Simulation summary

r2SCAN gives monoclinic ZnCu₂Ni (space group C2/m, No. 12) a σ_abs/V for a small spherical nanoparticle in water at λ = 400–700 nm of 20 μm²/μm³ and a σ_abs/V for a small spherical nanoparticle in water at λ = 700–1350 nm of 4.3 μm²/μm³. r2SCAN predicts that Y6Ni2Ru (space group Immm) has a σ_abs/V for a small spherical nanoparticle in water at λ = 400–700 nm of 15 μm²/μm³ and a σ_abs/V for a small spherical nanoparticle in water at λ = 700–1350 nm of 4.9 μm²/μm³. r2SCAN predicts that hexagonal SnAlZr₆ (space group P-6m2, No. 187) has a σ_abs/V for a small spherical nanoparticle in water at λ = 400–700 nm of 14 μm²/μm³ and a σ_abs/V for a small spherical nanoparticle in water at λ = 700–1350 nm of 4.7 μm²/μm³. r2SCAN predicts that rhombohedral ZnHf₂C (space group R-3m, No. 166) has a σ_abs/V for a small spherical nanoparticle in water at λ = 400–700 nm of 16 μm²/μm³ and a σ_abs/V for a small spherical nanoparticle in water at λ = 700–1350 nm of 4.9 μm²/μm³. r2SCAN predicts that cubic Mn₂VAs (space group Fm-3m, No. 225) has a σ_abs/V for a small spherical nanoparticle in water at λ = 400–700 nm of 13 μm²/μm³ and a σ_abs/V for a small spherical nanoparticle in water at λ = 700–1350 nm of 3.9 μm²/μm³. r2SCAN+rVV10 predicts that hexagonal Mo₆BaTe₃S₃ (space group P-6, No. 174) has a σ_abs/V for a small spherical nanoparticle in water at λ = 400–700 nm of 6.2 μm²/μm³ and a σ_abs/V for a small spherical nanoparticle in water at λ = 700–1350 nm of 1.3 μm²/μm³. r2SCAN gives orthorhombic SnZn₅Ti₂ (space group Pbam, No. 55) a σ_abs/V for a small spherical nanoparticle in water at λ = 400–700 nm of 15 μm²/μm³ and a σ_abs/V for a small spherical nanoparticle in water at λ = 700–1350 nm of 6.4 μm²/μm³. r2SCAN gives cubic IrFeP (space group F-43m, No. 216) a σ_abs/V for a small spherical nanoparticle in water at λ = 400–700 nm of 15 μm²/μm³ and a σ_abs/V for a small spherical nanoparticle in water at λ = 700–1350 nm of 4.2 μm²/μm³. r2SCAN predicts that Mg3Cu2Ga4 (space group C2/m) has a σ_abs/V for a small spherical nanoparticle in water at λ = 400–700 nm of 10 μm²/μm³ and a σ_abs/V for a small spherical nanoparticle in water at λ = 700–1350 nm of 4.1 μm²/μm³. r2SCAN gives rhombohedral Zn₉Mg₂Sc (space group R-3m, No. 166) a σ_abs/V for a small spherical nanoparticle in water at λ = 400–700 nm of 9.0 μm²/μm³ and a σ_abs/V for a small spherical nanoparticle in water at λ = 700–1350 nm of 4.0 μm²/μm³. r2SCAN predicts that Ti2CuGa3 (space group Cm) has a σ_abs/V for a small spherical nanoparticle in water at λ = 400–700 nm of 12 μm²/μm³ and a σ_abs/V for a small spherical nanoparticle in water at λ = 700–1350 nm of 5.5 μm²/μm³. r2SCAN predicts that Ba2Au2Al (space group C2/m) has a σ_abs/V for a small spherical nanoparticle in water at λ = 400–700 nm of 32 μm²/μm³ and a σ_abs/V for a small spherical nanoparticle in water at λ = 700–1350 nm of 6.5 μm²/μm³. r2SCAN predicts that tetragonal Nb₂TiSi₂ (space group P4/mbm, No. 127) has a σ_abs/V for a small spherical nanoparticle in water at λ = 400–700 nm of 13 μm²/μm³ and a σ_abs/V for a small spherical nanoparticle in water at λ = 700–1350 nm of 4.2 μm²/μm³. r2SCAN gives gray tin (elemental tin) a σ_abs/V for a small spherical nanoparticle in water at λ = 400–700 nm of 9.2 μm²/μm³ and a σ_abs/V for a small spherical nanoparticle in water at λ = 700–1350 nm of 3.4 μm²/μm³. r2SCAN gives tetragonal Ag₅Sc₄Sr (space group P4/mmm, No. 123) a σ_abs/V for a small spherical nanoparticle in water at λ = 400–700 nm of 29 μm²/μm³ and a σ_abs/V for a small spherical nanoparticle in water at λ = 700–1350 nm of 9.8 μm²/μm³. r2SCAN predicts that trigonal Au₂SrBaP₂ (space group P-3m1, No. 164) has a σ_abs/V for a small spherical nanoparticle in water at λ = 400–700 nm of 12 μm²/μm³ and a σ_abs/V for a small spherical nanoparticle in water at λ = 700–1350 nm of 3.0 μm²/μm³. r2SCAN predicts that tetragonal CoMnGe (space group P4/nmm, No. 129) has a σ_abs/V for a small spherical nanoparticle in water at λ = 400–700 nm of 14 μm²/μm³ and a σ_abs/V for a small spherical nanoparticle in water at λ = 700–1350 nm of 3.7 μm²/μm³. r2SCAN gives orthorhombic InZn₁₀Ca (space group Pmmm, No. 47) a σ_abs/V for a small spherical nanoparticle in water at λ = 400–700 nm of 8.8 μm²/μm³ and a σ_abs/V for a small spherical nanoparticle in water at λ = 700–1350 nm of 2.4 μm²/μm³. r2SCAN+rVV10 gives In2SnTe2 (space group C2/m) a σ_abs/V for a small spherical nanoparticle in water at λ = 400–700 nm of 11 μm²/μm³ and a σ_abs/V for a small spherical nanoparticle in water at λ = 700–1350 nm of 2.4 μm²/μm³. r2SCAN predicts that tetragonal SnGaPt₂Ba (space group P4/nmm, No. 129) has a σ_abs/V for a small spherical nanoparticle in water at λ = 400–700 nm of 26 μm²/μm³ and a σ_abs/V for a small spherical nanoparticle in water at λ = 700–1350 nm of 6.0 μm²/μm³. r2SCAN+rVV10 gives tetragonal RuMgBaP (space group P4/nmm, No. 129) a σ_abs/V for a small spherical nanoparticle in water at λ = 400–700 nm of 25 μm²/μm³ and a σ_abs/V for a small spherical nanoparticle in water at λ = 700–1350 nm of 8.5 μm²/μm³. r2SCAN predicts that tetragonal Pd₂Mg (space group I4/mmm, No. 139) has a σ_abs/V for a small spherical nanoparticle in water at λ = 400–700 nm of 24 μm²/μm³ and a σ_abs/V for a small spherical nanoparticle in water at λ = 700–1350 nm of 6.8 μm²/μm³. r2SCAN+rVV10 predicts that hexagonal BiZr₂Sb (space group P6₃/mmc, No. 194) has a σ_abs/V for a small spherical nanoparticle in water at λ = 400–700 nm of 13 μm²/μm³ and a σ_abs/V for a small spherical nanoparticle in water at λ = 700–1350 nm of 5.5 μm²/μm³. r2SCAN predicts that monoclinic Ga₄Cu₂Pd₃ (space group C2/m, No. 12) has a σ_abs/V for a small spherical nanoparticle in water at λ = 400–700 nm of 21 μm²/μm³ and a σ_abs/V for a small spherical nanoparticle in water at λ = 700–1350 nm of 3.3 μm²/μm³.